Compound	Space group	Case	Theory	Remark	Defect formation energy [eV]
In2Mg6N	Fm-3m	neutral indium antisite on the nitrogen site, 72-atom supercell, elemental reference states	PBEsol	doubtful	3.6
PdPt6Mg	Fm-3m	neutral interstitial hydrogen, 32-atom supercell, elemental reference states	OFR2	doubtful: it includes the strain energy of another functional's geometry	0.4